First-principles data

OH adsorption on the pristine 2×1 diamond(100) surface with symmetric dimers, coverage 0.99 per nm², intact by r2SCAN+rVV10 -> slab deformation energy 0.43 eV, deformation energy of the adsorbate 0.00 eV, nonlocal vdW term of the adsorption energy -0.12 eV, change in zero-point vibrational energy on adsorption 0.18 eV, highest harmonic ν̃ of the adsorbate 3741 cm^-1